Computed values

r2SCAN meta-GGA gives AuSn (space group P63/mmc) (NiAs-type structure, in shear on (10-10) along [-12-10], other stresses relaxed) an interatomic distance of the most elongated Au-Sn neighbor pair at 0% applied shear strain of 2.880 Å, an interatomic distance of the most elongated Au-Sn neighbor pair at 1.4% applied shear strain of 2.880 Å, an interatomic distance of the most elongated Au-Sn neighbor pair at 3.5% applied shear strain of 2.881 Å, an interatomic distance of the most elongated Au-Sn neighbor pair at 7% applied shear strain of 2.886 Å, an interatomic distance of the most elongated Au-Sn neighbor pair at 10.5% applied shear strain of 2.893 Å and an interatomic distance of the most elongated Au-Sn neighbor pair at 14% applied shear strain of 2.903 Å.